crystal, symmetry, theory, remark, E_form [eV/atom]
In₃GaPAs₃, P3m1, optB88-vdW, -, -0.2
K2Ca2PAs, P4mm, r²SCAN, -, -1.0
Co₅SbTe₂, I4/mmm, r2SCAN+rVV10, -, 0.1
Hf₂ZrS₄Se₂, Cm, r2SCAN+rVV10, -, -1.8
Cs₂HfBr₂I₄, C2/m, HSE06, -, -1.6
Ga4Al3NSb6, R3m, GGA-PBEsol, -, 0.0
Fr₂Ag₅AuS₄, C2/m, PET-MAD-S 1.6 (machine-learned potential), doubtful: it relaxed to a cell whose proportions differ from the given one's by over 8%, -0.5
Y2RuNi, P4/mmm, r2SCAN+rVV10, -, -0.4
H₄SnNI₃, R3, GGA-PBEsol, -, -0.6
PbCdSTe, R3m, r²SCAN, -, -0.5
CaSnSeO₆, P312, RPA@r2SCAN, -, -1.7
HgMgSe2, P3m1, r²SCAN, -, -0.9
TlHgInCl₆, P312, HSE06, -, -1.0
ZrSn₂SiO₈, Cmm2, MS0, doubtful: it includes the strain energy of another functional's geometry, -2.4
ordered ZrSi₀.₂₅Ge₁.₇₅, Cm, r²SCAN, -, -0.6
ZrPtSe₂Te₂, P3m1, HSE06+D3(BJ), -, -0.9